formula; symmetry; system; theory; remark; E_surf [J m⁻²]
rock salt BiY(110); -; 6.6 Å thick film; WC; doubtful: it includes the strain energy of another functional's geometry; 1.11
orthorhombic AuInPdPt(110); Pmm2; 9.5 Å thick film; vdW-DF2; -; 0.69
rutile O2V(001); -; 4.2 Å thick film; GGA-PBEsol; -; 1.64
tetragonal GeO4Zr(001); I4_1/a; 5.3 Å thick film; LDA; doubtful: it includes the strain energy of another functional's geometry; 1.55
orthorhombic Ag2CuSn(100); Pmmn; 9.4 Å thick film; GGA-PBEsol; doubtful: it includes the strain energy of another functional's geometry; 0.87
CrB-type SiSr(001); -; 4.1 Å thick film; GGA-PBE; -; 0.68
trigonal ClCr2N(11-20); P3m1; 7.8 Å thick film; GGA-PBEsol; doubtful; 1.02
rock salt OZn(110); Fm-3m; 7.5 Å thick film; GGA-PBEsol; -; 1.68
orthorhombic GeO8Si3(010); Immm; 9.0 Å thick film; LDA; doubtful: it includes the strain energy of another functional's geometry; 1.66
orthorhombic HfO4W(010); Pmn2_1; 9.8 Å thick film; PET-OMAD-S (machine-learned potential); -; 1.19
FeB-type HfSi; Pnma; (100) surface, 13.8 Å film; r2SCAN+rVV10; doubtful: it includes the strain energy of another functional's geometry; 2.82
tetragonal LaNiSi(100); I4_1md; 4.2 Å thick film; GGA-PBE; -; 1.24
Sc3CoC4; Immm; (100) surface, 3.4 Å film; r²SCAN; -; 2.03
β-NaFeO2-type MgN2Si(100); -; 10.6 Å thick film; GGA-PBE; -; 1.86
CrCo; P4/mmm; (110) surface, 3.5 Å film; MACE-MPA-0 (machine-learned potential); -; 2.60
Cd2HgSTe2; Imm2; (010) surface, 4.5 Å film; LDA; -; 0.29
orthorhombic GePd2Si(100); Pmn2_1; 3.5 Å thick film; revPBE; doubtful: it includes the strain energy of another functional's geometry; 1.09
orthorhombic HfO4Ti(010); P2_12_12; 10.1 Å thick film; rSCAN; doubtful: it includes the strain energy of another functional's geometry; 1.42
orthorhombic GeO4Si(100); Cmmm; 12.3 Å thick film; SevenNet-0 (machine-learned potential); -; 1.03
hexagonal HfTi2(11-20); P-6m2; 7.0 Å thick film; PW91; doubtful: it includes the strain energy of another functional's geometry; 2.10
ZrSi2-type Ge2Hf(001); -; 3.7 Å thick film; LDA; -; 1.56
monoclinic O3Sn2Zn(100); C2/m; 8.9 Å thick film; GGA-PBEsol; -; 0.49
Si2CGe; R3m; (11-20) surface, 5.0 Å film; PET-OMAD-S (machine-learned potential); doubtful: the cell, or its vacuum, may be too small for this result; 0.89
tetragonal CHfN2Ti2(110); I4/mmm; 4.4 Å thick film; r²SCAN; doubtful: it includes the strain energy of another functional's geometry; 1.56
rhombohedral GaInMgO4(11-20); R3m; 5.0 Å thick film; PBE+D3; doubtful: it includes the strain energy of another functional's geometry; 1.41
Ga3Al2As3Sb2; I-4m2; (100) surface, 6.3 Å film; SCAN; doubtful: it includes the strain energy of another functional's geometry; 0.71
cubic BH4Rb(001); F-43m; 10.4 Å thick film; PBE+D3; doubtful: it includes the strain energy of another functional's geometry; 0.17
Ti3Sn; Cmcm; (001) surface, 9.4 Å film; GGA-PBEsol; -; 1.75
CdHgSSe; R3m; (11-20) surface, 8.6 Å film; LDA; doubtful: it includes the strain energy of another functional's geometry; 0.36
orthorhombic GePt2Si(100); Pmma; 9.9 Å thick film; LDA (VWN); doubtful: it includes the strain energy of another functional's geometry; 0.94
B2 AlCo(110); -; 11.9 Å thick film; MEAM (force field); -; 1.77
wurtzite AlSb(10-10); -; 15.0 Å thick film; GGA-PBEsol; -; 0.55